Computed values

## AgLi2Sr [Cmcm, #63]
DFT-HSE06 results
remark: doubtful
density of states within about 0.2 eV of the Fermi energy: 0.448 states/eV per atom

## Ge3S2Te4 [P3m1, #156], under 1 GPa
N12-SX results
density of states within about 0.2 eV of the Fermi energy: 0.487 states/eV per atom

## Co2Cr [Cm, #8], under 4 GPa
DFT-r2SCAN results
remark: doubtful
density of states within about 0.2 eV of the Fermi energy: 1.010 states/eV per atom
spin polarization around the Fermi energy: -14.20 %
maximum spin magnetic moment on a single atom: 1.353 μB

## Mg4Y3Sr [P4/mmm, #123], fixed SrCa3Mg4 cell
PBEsol+U results
density of states within about 0.2 eV of the Fermi energy: 1.239 states/eV per atom